First-principles data

Crystal	Method	Nearest-neighbor Nb distance at the lowest-energy site [Å]	Height h at the preferred adsorption site, above the top atom of the clean surface [Å]	net Bader charge at the lowest-energy adsorption site [e]	Absolute Hirshfeld spin moment of the adatom at its most stable site [μB]
single Bi atom adsorbed on Nb(110)	r2SCAN+rVV10	2.85	2.25	-0.59	0.00